Calculated properties

gaseous GeMe2I⁺, cation of: iododimethylgermanium; ωB97M-V//ωB97X-D3(BJ); ground-state multiplicity 1
gas-phase reaction Co(CO)2(NO)(PEt3) → Co(CO)2(NO) + PEt3; PBE0-D3(BJ) (remark: this method missed its lab check; the functionals disagree widely); bond dissociation enthalpy, ΔH_298 184.7 kJ mol⁻¹; ΔS_rxn at 298 K and 1 bar 191 J/(mol K)
a-Si3N4 with an areal density of 4.3 per nm² for NH2 and 4.3 per nm² for NH, reaction [C5H7O2]* + Hf(OtBu)4 → OtBu* + [C5H7O2]Hf(OtBu)3 (Hf(OtBu)4 = tetrakis(tert-butoxo)hafnium) at a full inhibitor layer of acetylacetone (enol) (bound by Hacac + NH2* → C5H7O2* + NH3; 3.4 per nm²), in-plane cell area 1.16 nm²; optB88-vdW//r2SCAN+rVV10 (remark: not checked against measurements; from a constrained structure, not a true saddle; its edge-sharing tetrahedra may be unusually reactive; one patch of a glass that a learned potential made; the slab has a lower form); apparent barrier (transition state vs. separated reactants) 5.84 eV
H-containing amorphous SiOCN (11 at.% H, simulated as Si40O40N18C10H14), reaction Si-O + HF → Si-F + H-O of one molecule with one Si-O bond, breaking one 1.63 Å bond, chosen for its low saddle-point energy, between an attacked Si with 4 O ligands and a leaving O linking 2 Si at an angle of 144°; transition-state theory on r2SCAN+rVV10 (remark: not checked against measurements; the glass is a bond-switching model; no tunnelling or back reaction); pre-exponential factor including the ZPE term at 25 °C (log10 of the value in s⁻¹) 13.1; intrinsic rate constant at 400 °C with the molecule in place at the bond (log10 of the value in s⁻¹) 6.4; reaction rate per bond at 400 °C in equilibrium with a gas reservoir at 1 bar (log10 of the value in s⁻¹) 4.1; pre-exponential factor including the ZPE term at 400 °C (log10 of the value in s⁻¹) 12.3; intrinsic rate constant at 900 °C with the molecule in place at the bond (log10 of the value in s⁻¹) 8.7; reaction rate per bond at 900 °C in equilibrium with a gas reservoir at 1 bar (log10 of the value in s⁻¹) 4.7